Calculated properties

With HSE06, we obtain for the (10-10) surface of Au2Zn3 (P-3m1) (11.1 Å film) a workfunction of 4.4 eV.
With r2SCAN, we obtain for the (001) surface of RhCo3Ni2Al6 (C2/m) (12.2 Å film) a total magnetic moment per atom of 0.2 Bohr magnetons per atom.
With LDA, we obtain for a neutral oxygen vacancy (V_O) (site 1 of 3) in SrIrZnO5 (No. 15) (32-atom supercell, referenced to the pure elements) (remark: doubtful: it includes the strain energy of another functional's geometry) a formation enthalpy of 3.1 eV.
Calculations on the neutral oxygen interstitial (O_i) in Hf3SnSe8 (No. 10) (24-atom host supercell) with r2SCAN+D3(BJ) yield a maximum host-atom displacement Δr_max of 1.073 Å.
Calculations on chromium incorporated on the silicon sublattice (Cr_Si) in ilmenite-type ZnSiO3 (No. 148) (site fraction 1/8) with HSE12s yield a calculated energy separation between the highest filled and lowest empty states of 2.987 eV, a M_tot per cell of 2 Bohr magnetons and a maximum site-projected spin moment of 2.058 Bohr magnetons.
With r2SCAN, we obtain for TlGeSbBr6(11-20) (No. 149) (14.3 Å thick film) an electron affinity (EA) of 3.8 eV.
With HISS, we obtain for Ga2AlBAs4(010) (No. 8) (9.6 Å thick film) a calculated min. direct gap of 1.824 eV.
Calculations on Sc3RuCo2Sn3 (No. 189) with PET-OMat-S (machine-learned potential) yield an elastic stiffness coefficient c44 of 74.44 GPa, a VRH Poisson's ratio of 0.288, a polycrystalline longitudinal sound velocity of 5.103 km s⁻¹, a polycrystalline shear wave velocity of 2.782 km s⁻¹ and an elastic Debye temperature θ_D of 351.9 K.
With SOGGA, we obtain for NbWMo2C2 (No. 4) (remark: doubtful: it includes the strain energy of another functional's geometry) a ΔE_f of -0.3 eV per atom.
With HISS, we obtain for Mn2Fe3Al3 (No. 71) a calculated bandgap energy of 0.0 eV.
Calculations on a sheet of Ga2TeS (P63mc) (4 layers) with r2SCAN+D3(BJ) yield an energy of cleavage of 0.3 J m-2.
With GAM, we obtain for Ti substituting for Sc in Ba2Sc2O5 (P4/mmm) (1 in 8) (remark: doubtful) a M_tot per cell of 0.185 Bohr magnetons and a maximum site-projected spin moment of 0.011 Bohr magnetons.
With GW (G₀W₀@r2SCAN), we obtain for a neutral selenium vacancy (V_Se) in YTlSeTe (No. 187) (32-atom host supercell) (remark: doubtful) a calculated max. energy gap near E_F of 0.815 eV.
With PET-OMAD-S (machine-learned potential), we obtain for hafnium incorporated on the niobium sublattice (Hf_Nb) (4-fold site) in Nb5Si3 (No. 69) (site fraction 1/20) a ΔE_sub of 0.0 eV.
Calculations on CrB4(001) (No. 58) (8.5 Å thick film) with BEEF-vdW yield a calculated bandgap energy of 0.0 eV.
Calculations on BaLaAu4(11-20) (No. 191) (7.1 Å thick film) with HISS (remark: doubtful) yield an electronic DOS in a window of about ±0.2 eV centered on the Fermi energy of 0.361 states/eV per atom.
With GAM, we obtain for CaNi4Sn6(001) (No. 121) (9.4 Å thick film) an electronic DOS in a window of about ±0.2 eV centered on the Fermi energy of 0.567 states/eV per atom.
Calculations on Ti3Mo2 (No. 166) with r2SCAN yield an a-axis lattice constant of 4.494 Å, a length of lattice vector c of 13.90 Å, a ρ of 6.878 g/cm3, an average nearest-neighbor distance of 2.641 Å and a minimum interatomic distance of 2.530 Å.
With MS-PBEl, we obtain for Y3MoC3 (No. 63) an electronic DOS in a window of about ±0.4 eV centered on the Fermi energy of 0.409 states/eV per atom.
Calculations on Co substituting for Ir in HfIrCu4 (F-43m) (1 in 4) with HSE06 yield an electronic DOS in a window of about ±0.4 eV centered on the Fermi energy of 0.446 states/eV per atom, a spin polarization P close to the Fermi level of -1.01 %, a M_tot per cell of 1.745 Bohr magnetons and a maximum site-projected spin moment of 2.012 Bohr magnetons.
With PBEsol+DMFT, we obtain for In2MnZr2S6(010) (No. 12) (16.3 Å thick film) (remark: not the ground state) a maximum PM-phase persistent d-shell moment of 4.743 Bohr magnetons and a maximum equal-time d-shell moment of 4.771 Bohr magnetons.
With PBEsol, we obtain for indium incorporated on the antimony sublattice (In_Sb) in A15 V3Sb (No. 223) (site fraction 1/8) a ΔE_sub of 1.6 eV.
With r2SCAN, we obtain for Co7Cu(100) (No. 44) (3.7 Å thick film) a specific surface energy of 2.5 J m-2.
With OFR2, we obtain for a neutral tantalum vacancy (V_Ta) (14-fold site) in Ta3W4 (No. 139) (Ta-rich environment, 35 atoms per supercell) (remark: doubtful: it includes the strain energy of another functional's geometry) a formation enthalpy of 4.4 eV.
With MS1, we obtain for Ga substituting for Ge in LaCu3Ge2 (P63/mmc) (1 in 12) an electronic DOS in a window of about ±0.4 eV centered on the Fermi energy of 0.388 states/eV per atom.
With r2SCAN, we obtain for a neutral tin-on-gallium antisite defect (Sn_Ga) (4-fold site) in Sr2Rh4Ga3Sn (No. 115) (30-atom host supercell) an electronic DOS in a window of about ±0.4 eV centered on the Fermi energy of 0.447 states/eV per atom.
Calculations on BaMgAl2Si(010) (No. 44) (9.2 Å thick film) with HISS yield a workfunction of 3.3 eV.
Calculations on RuTlF6 (No. 166) with PBEsol yield a ΔE_f of -1.8 eV per atom.
With HSE06, we obtain for a neutral magnesium-on-strontium antisite defect (Mg_Sr) (next to 7 Zn) in ordered SrMg0.25Zn0.75 (No. 25) (32-atom host supercell) an electronic DOS in a window of about ±0.4 eV centered on the Fermi energy of 0.711 states/eV per atom.
Calculations on BaSn2Te3(10-10) (No. 164) (15.9 Å thick film) with r2SCAN (remark: doubtful: it includes the strain energy of another functional's geometry) yield a specific surface energy of 0.3 J m-2.
With TM, we obtain for ordered AlP0.8As0.2 (No. 8) (remark: doubtful: it includes the strain energy of another functional's geometry) a ΔE_f of -0.5 eV per atom.
With PBEsol, we obtain for a neutral copper vacancy (V_Cu) (site 3 of 6) in Ag2Cu3In (No. 156) (48-atom supercell, referenced to the pure elements) a formation enthalpy of 0.8 eV.